Simulation summary

1. La3MgN [Pm-3m], (111) surface: DFT-PBEsol work function Φ 3.11 eV
2. GaZr3N2 [P63/mmc], (10-10) surface: DFT-r2SCAN work function Φ 3.24 eV
3. Na5Au10Ga16 [P63/m], (10-10) surface: DFT-r2SCAN work function Φ 3.80 eV
4. Nd2Rh4Sn3 [Cmce], (101) facet: DFT-r2SCAN work function Φ 4.09 eV
5. HfVGe [I4/mmm], (001) surface: DFT-r2SCAN work function Φ 3.14 eV
6. TiVW2 [Immm], (103) facet: DFT-r2SCAN work function Φ 3.84 eV
7. Ta2BC [Cmcm], (010) surface: DFT-r2SCAN work function Φ 4.42 eV
8. Zr3Zn2O [P4132], (211) facet: DFT-r2SCAN work function Φ 3.42 eV
9. Pd2Te [Pnma], (001) facet: DFT-r2SCAN work function Φ 4.70 eV
10. Zr5CSb3 [P63/mcm], (10-10) facet: DFT-r2SCAN work function Φ 4.16 eV
11. La4Bi3Te [I4/mmm], (100) facet: DFT-PBEsol work function Φ 3.42 eV
12. CaMg4Au2 [P42/mnm], (100) facet: DFT-r2SCAN work function Φ 3.18 eV